Computed values

Pmn21 Ag3AsS4(010) on F-43m AlP(111)A was studied in r2SCAN+rVV10, where its interface separation energy equals 1.15 J m⁻², its shortest nearest-neighbour distance across the interface equals 2.32 angstrom and its dipole-induced potential shift at the interface equals 0.62 eV.

Within r2SCAN+rVV10, BaO (100) (Fm3̄m) on a LaTaO₄ (100) (P2₁/c) substrate is found to have an interface separation energy of 1.21 J m⁻², a shortest nearest-neighbour distance across the interface of 2.31 angstrom and a dipole-induced potential shift at the interface of -1.64 eV.

Within r2SCAN+rVV10, ZrW₂ (111) (Fd3̄m) on a LaRu₂ (111) (Fd3̄m) substrate is found to have an interface separation energy of 4.95 J m⁻², a shortest nearest-neighbour distance across the interface of 2.63 angstrom and a work function of the film minus that of the substrate of 0.09 eV.

Within r2SCAN+rVV10, Fm-3m Li2Te(111) on P-3m1 Ge2Sb2Te5(0001) is found to have an interface separation energy of 0.25 J m⁻², a shortest nearest-neighbour distance across the interface of 2.95 angstrom and a dipole-induced potential shift at the interface of -0.05 eV.

P-42m AgIn5Se8(001) on I41/amd BaCu2O2(001) was studied in r2SCAN+rVV10, where its interface separation energy equals 0.90 J m⁻², its shortest nearest-neighbour distance across the interface equals 2.20 angstrom and its dipole-induced potential shift at the interface equals 0.92 eV.

Within r2SCAN+rVV10, PtSn₂ (111) (Fm3̄m) on an InSe (0001) (R3m) substrate (remark: this method failed a lab check: work of separation) is found to have an interface separation energy of 0.31 J m⁻².

P-3m1 ZrS2(0001) on Cmm2 V2MoO8(010) was studied in r2SCAN+rVV10, where its interface separation energy equals 0.27 J m⁻², its shortest nearest-neighbour distance across the interface equals 3.04 angstrom and its dipole-induced potential shift at the interface equals -0.26 eV.

6H SiC(0001)B on R-3m RbNdO2(0001) was studied in r2SCAN+rVV10, where its interface separation energy equals 0.47 J m⁻², its shortest nearest-neighbour distance across the interface equals 3.06 angstrom and its dipole-induced potential shift at the interface equals 2.69 eV.

WSi₂ (001) (I4/mmm) on an InGaAs₂ (100) (P4̄m2) [zincblende (110)] substrate was studied in r2SCAN+rVV10 (remark: this method failed a lab check: work of separation), where its interface separation energy equals 1.49 J m⁻².

Within r2SCAN+rVV10, Ir(111) on SnO2(110) (rutile structure) (remark: this method failed a lab check: a work of adhesion's change between two substrates) is found to have a work of interfacial separation per unit area of 1.77 J m⁻², a W_adh (upper limit 2 × metal surface energy) of 1.77 J m⁻² and a contact angle θ of 113 deg.

CuInTe₂ (001) (I4̄2d) on an InGaAs₂ (100) (P4̄m2) [zincblende (110)] substrate was studied in r2SCAN+rVV10, where its interface separation energy equals 0.85 J m⁻², its shortest nearest-neighbour distance across the interface equals 2.46 angstrom and its dipole-induced potential shift at the interface equals 0.80 eV.

NiO (100) (Fm3̄m) on a PbS (100) (Fm3̄m) substrate was studied in r2SCAN+rVV10, where its interface separation energy equals 0.94 J m⁻², its shortest nearest-neighbour distance across the interface equals 2.67 angstrom and its dipole-induced potential shift at the interface equals 0.73 eV.

Within r2SCAN+rVV10, a film of Cd (0001) on SnO (001) (remark: this method failed a lab check: a work of adhesion's change between two substrates) is found to have a work of interfacial separation per unit area of 0.38 J m⁻², a W_adh (upper limit 2 × metal surface energy) of 0.38 J m⁻² and a contact angle θ of 100 deg.

Experiment gives Pb on MgO a work of adhesion of 0.57 J/m² ((100) face, solid metal particles, ultrahigh vacuum, adsorption calorimetry). Within r2SCAN+rVV10, a film of Pb (001) on MgO (001) (remark: this method failed a lab check: a work of adhesion's change between two substrates) is found to have a work of interfacial separation per unit area of 0.37 J m⁻², a W_adh (upper limit 2 × metal surface energy) of 0.37 J m⁻² and a contact angle θ of 102 deg.

YSi₂ (101̄0) (P6/mmm) on a PaAs (100) (Fm3̄m) substrate was studied in r2SCAN+rVV10, where its interface separation energy equals 1.59 J m⁻², its shortest nearest-neighbour distance across the interface equals 2.74 angstrom and its work function of the film minus that of the substrate equals 1.29 eV.

PtP₂ (100) (Pa3̄) on a CaZn₂As₂ (101̄1) (P3̄m1) substrate was studied in r2SCAN+rVV10, where its interface separation energy equals 0.94 J m⁻², its shortest nearest-neighbour distance across the interface equals 2.34 angstrom and its dipole-induced potential shift at the interface equals 1.68 eV.

Within r2SCAN+rVV10, W (100) (Pm3̄n) on a HfN (100) (Fm3̄m) substrate is found to have an interface separation energy of 3.40 J m⁻², a shortest nearest-neighbour distance across the interface of 2.30 angstrom and a work function of the film minus that of the substrate of 2.92 eV.

Ca₄P₂O (001) (I4/mmm) on a NdSF (001) (P4/nmm) substrate was studied in r2SCAN+rVV10, where its interface separation energy equals 0.50 J m⁻², its shortest nearest-neighbour distance across the interface equals 2.92 angstrom and its dipole-induced potential shift at the interface equals -1.16 eV.

Within r2SCAN+rVV10, PdS₂ (001) (Pbca) on a BaO (100) (Fm3̄m) substrate is found to have an interface separation energy of 0.49 J m⁻², a shortest nearest-neighbour distance across the interface of 3.31 angstrom and a dipole-induced potential shift at the interface of 1.32 eV.

Within r2SCAN+rVV10, AlP (110) (F4̄3m) on a Ga₂AsP (100) (P4̄m2) [zincblende (110)] substrate, fit 3 is found to have an interface separation work (W_sep) of 1.24 J m⁻², a smallest atom-to-atom distance between the two slabs of 2.24 angstrom and a dipole-induced energy shift at the interface of -0.04 eV.

PtCoO₂ (0001) (R3̄m) on an InSiTe₃ (0001) (P3̄1m) substrate was studied in r2SCAN+rVV10 (remark: this method failed a lab check: work of separation), where its interface separation energy equals 2.99 J m⁻².

Within r2SCAN+rVV10, Ni₂Si (001) (Pnma) on a Cu₃Au (100) (Pm3̄m) substrate is found to have an interface separation energy of 3.60 J m⁻², a shortest nearest-neighbour distance across the interface of 2.26 angstrom and a work function of the film minus that of the substrate of 0.14 eV.

Within r2SCAN+rVV10, In(101) on TeO2(100) (paratellurite structure) (remark: this method failed its lab check) is found to have a work of interfacial separation per unit area of 0.57 J m⁻², a W_adh (upper limit 2 × metal surface energy) of 0.57 J m⁻² and a contact angle θ of 84 deg.

a film of La (111) on NbB (111) was studied in r2SCAN+rVV10, where its work of interfacial separation per unit area equals 2.94 J m⁻², its W_adh (upper limit 2 × metal surface energy) equals 1.70 J m⁻², its contact angle θ equals 0 deg and its interfacial spacing d equals 2.29 angstrom.

Au(111) on MoN(10−10) (δ-MoN structure) was studied in r2SCAN+rVV10, where its work of interfacial separation per unit area equals 1.74 J m⁻², its W_adh (upper limit 2 × metal surface energy) equals 1.74 J m⁻², its contact angle θ equals 65 deg and its interfacial spacing d equals 1.99 angstrom.

Within r2SCAN+rVV10, GaP (111)B (F4̄3m) on a SnS₂ (0001) (P3̄m1) substrate is found to have an interface separation energy of 0.54 J m⁻², a shortest nearest-neighbour distance across the interface of 2.30 angstrom and a dipole-induced potential shift at the interface of -0.76 eV.

Rh(111) on Sn-ended CaSnO3(010) (orthorhombic perovskite structure) was studied in r2SCAN+rVV10 (remark: this method failed a lab check: a work of adhesion's change between two substrates), where its work of interfacial separation per unit area equals 2.20 J m⁻², its W_adh (upper limit 2 × metal surface energy) equals 2.20 J m⁻² and its contact angle θ equals 100 deg.

Within r2SCAN+rVV10, HgCdTe₂ (100) (P4̄m2) [zincblende (110)] on a LiBr (100) (Fm3̄m) substrate is found to have an interface separation energy of 0.18 J m⁻², a shortest nearest-neighbour distance across the interface of 3.23 angstrom and a dipole-induced potential shift at the interface of -0.20 eV.

Within r2SCAN+rVV10, Pm-3m NbRh3(100) on I-4 Cu2ZnSnSe4(100) (remark: this method failed a lab check: work of separation) is found to have an interface separation energy of 2.70 J m⁻².

CuAu(101) on NiGe(210) (MnP structure) was studied in r2SCAN+rVV10, where its work of interfacial separation per unit area equals 2.40 J m⁻², its W_adh (upper limit 2 × metal surface energy) equals 2.40 J m⁻², its contact angle θ equals 45 deg and its interfacial spacing d equals 1.62 angstrom.

Within r2SCAN+rVV10, Mo (110) (Im3̄m) on a Fe₃Si (110) (Fm3̄m) substrate is found to have an interface separation energy of 4.96 J m⁻², a shortest nearest-neighbour distance across the interface of 2.49 angstrom and a work function of the film minus that of the substrate of -0.28 eV.

R-3m Sb(0001) on I-42m Cu2CdSiTe4(110) was studied in r2SCAN+rVV10 (remark: this method failed a lab check: work of separation), where its interface separation energy equals 0.35 J m⁻².